Os4IrCoSi2 (space group P-4m2, No. 115) (constrained to the Mo4IrCoSi2 lattice) was studied in PBEsol, where its density of electronic states g(E) within roughly 0.2 eV on either side of the Fermi level equals 1.204 states/eV per atom, its spin polarisation near the Fermi level equals -18.19 %, its largest on-site spin moment equals 1.283 μB, its MAE (positive for easy axis) equals -0.289 meV per atom, its uniaxial magnetocrystalline anisotropy constant K_u (positive for easy axis) equals -3.380 MJ/m³ and its m_L (most magnetic element) equals 0.067 μB. Within HSE06, Ru7Rh2Ni (space group P3m1, No. 156) (-4.5% (0001) biaxial strain) is found to have a density of electronic states g(E) within roughly 0.2 eV on either side of the Fermi level of 0.674 states/eV per atom, an energy relative to the unstrained structure of 131.8 meV per atom and an average in-plane stress (tensile positive) of -40.13 GPa. SrRh2Se6 (space group P-31m, No. 162) was studied in r2SCAN, where its density of electronic states g(E) within roughly 0.2 eV on either side of the Fermi level equals 0.397 states/eV per atom, its shear modulus (VRH average) equals 22.86 GPa, its Young's modulus (Voigt–Reuss–Hill average) equals 62.23 GPa, its C11 equals 116.6 GPa, its C12 equals 68.91 GPa and its C13 equals 51.99 GPa. Within TPSS, MoSiC2 (space group P-4m2, No. 115) is found to have a density of electronic states g(E) within roughly 0.2 eV on either side of the Fermi level of 0.714 states/eV per atom and a Fermi-surface average of v_F of 3.749 10⁵ m/s. Hf5Tl2N3 (space group R-3m, No. 166) was studied in r2SCAN, where its density of electronic states g(E) within roughly 0.2 eV on either side of the Fermi level equals 0.348 states/eV per atom. V3In (space group Cmcm, No. 63) (constrained to the V3Al lattice) was studied in r2SCAN, where its density of electronic states g(E) within roughly 0.2 eV on either side of the Fermi level equals 0.708 states/eV per atom, its shear modulus (VRH average) equals 84.02 GPa, its Young's modulus (Voigt–Reuss–Hill average) equals 225.3 GPa, its Poisson's ratio (Hill) equals 0.341, its polycrystalline P-wave velocity equals 6.546 km s⁻¹ and its polycrystalline transverse sound velocity equals 3.218 km s⁻¹. Within HSE06+D3(BJ), Ga2P2Se3Te3 (space group P2/m) is found to have a density of electronic states g(E) within roughly 0.2 eV on either side of the Fermi level of 0.198 states/eV per atom. Within GAM, W8Pt (space group I4/mmm, No. 139) (at 16 GPa) is found to have a density of electronic states g(E) within roughly 0.2 eV on either side of the Fermi level of 0.726 states/eV per atom. Within optPBE-vdW, In2SnSTe2 (space group P3m1, No. 156) (constrained to the In2GeSTe2 lattice) is found to have a density of electronic states g(E) within roughly 0.2 eV on either side of the Fermi level of 0.360 states/eV per atom. Within LDA (VWN), TaNi2 (space group Fd-3m, No. 227) is found to have a density of electronic states g(E) within roughly 0.2 eV on either side of the Fermi level of 1.417 states/eV per atom. Fe5Co2 (space group C2/m, No. 12) (ε_[010] = +3%, uniaxial) was studied in r2SCAN, where its density of electronic states g(E) within roughly 0.2 eV on either side of the Fermi level equals 0.352 states/eV per atom, its spin polarisation near the Fermi level equals -28.08 % and its largest on-site spin moment equals 2.755 μB. Within LDA, LaLuAsBi (space group R3m) is found to have a density of electronic states g(E) within roughly 0.2 eV on either side of the Fermi level of 0.178 states/eV per atom and a Fermi-surface average of v_F of 5.459 10⁵ m/s. Within r²SCAN+rVV10, RuSe4 (space group C2/m, No. 12) (-1.5% (001) biaxial strain) is found to have a density of electronic states g(E) within roughly 0.2 eV on either side of the Fermi level of 0.267 states/eV per atom, an energy relative to the unstrained structure of 4.901 meV per atom and an average in-plane stress (tensile positive) of -2.433 GPa. Within PBEsol, Ba2PtNiS6 (space group Fm-3m, No. 225) (at 3 GPa) is found to have a density of electronic states g(E) within roughly 0.2 eV on either side of the Fermi level of 1.050 states/eV per atom. Y2Zr2Rh3 (space group R-3m, No. 166) was studied in PBEsol, where its density of electronic states g(E) within roughly 0.2 eV on either side of the Fermi level equals 0.688 states/eV per atom. Within WC, Sr2Zn3Ge5 (space group P-4m2, No. 115) (remark: doubtful) is found to have a density of electronic states g(E) within roughly 0.2 eV on either side of the Fermi level of 0.344 states/eV per atom.